First-principles data

| Compound | Symmetry | Case | Theory | Work function Φ [eV] |
|---|---|---|---|---|
| GaSnBi | - | (110) film, about 12 Å thick | vdW-DF | 3.9 |
| NiPt2Ru3(11-20) | P3m1, no. 156 | 8.1 Å film | r2SCAN meta-GGA | 4.8 |
| CaYIr | - | (110) film, about 7 Å thick, with Sr for the outermost Ca | DFT-LDA | 3.0 |
| Ga2CaSr2Ge2(010) | Immm, no. 71 | 11.6 Å film | r2SCAN meta-GGA | 3.5 |
| AuPdMg3(001) | Cmcm, no. 63 | 9.4 Å film | r²SCAN+rVV10 | 4.2 |
| Co2ZrGe2 | I4/mmm | (100) surface, 7.5 Å film | DFT-LDA | 4.7 |
| Ca2AuGa | P4/mmm | (110) surface, 5.0 Å film | mBEEF | 3.0 |
| Pd3Zr(100) | I4/mmm, no. 139 | 7.9 Å film | SOGGA | 4.2 |
| AlCuNiNb(110) | F-43m, no. 216 | 4.2 Å film | HSE06 hybrid DFT | 4.3 |
| AlZnAg2Y4(10-10) | R-3m, no. 166 | 7.3 Å film | BEEF-vdW | 3.5 |
| InAgAuPd(100) | I-4m2, no. 119 | 8.3 Å film | HSE06 hybrid DFT | 4.3 |
| Pt3Mg5(101) | I4/mcm, no. 140 | 4.7 Å film | DFT-LDA | 3.5 |